Formula & Space group & System & Functional & Result \\
\hline
ThCo$_3$ & R$\bar{3}$m & - & r2SCAN & energy of formation -0.04 eV per atom \\
pyrochlore Ho$_2$Pt$_2$O$_7$ & - & - & r2SCAN & shear modulus 106 GPa; Young's modulus 275 GPa \\
Si$_2$Se & P2$_1$2$_1$2 & temperature: 300 & Boltzmann equation in r2SCAN+rVV10 & mean lattice thermal conductivity at 300 K by the Boltzmann equation in r2SCAN 12.09 W/(m K); lattice thermal conductivity in r2SCAN with dispersion forces at 300 K in the worst direction 2.21 W/(m K); ratio of the best direction's lattice thermal conductivity to the worst's at 300 K by the Boltzmann equation in r2SCAN 9.84; mean width of the phonons, as a share of their frequency, in r2SCAN with dispersion forces at 300 K 0.8 %; share of the lattice thermal conductivity that is tunnelling between modes at 300 K by the Boltzmann equation in r2SCAN 0.51 % \\
Hf$_2$TiO$_6$ & P4$_2$/mnm & - & HSE06 & volume 11.8 Å³ per atom \\